Calculated properties

Within DFT (r2SCAN), tetragonal ordered PbS<sub>0.5</sub>Se<sub>0.5</sub> [I4<sub>1</sub>/amd] is found to have a density of 7.761 g/cm^3, a ⟨d<sub>NN</sub>⟩ of 2.984 Å, a cell parameter a of 6.084 Å, a c-axis length of 12.15 Å and an average Pb-site bond length (6 nearest neighbors) of 3.041 Å.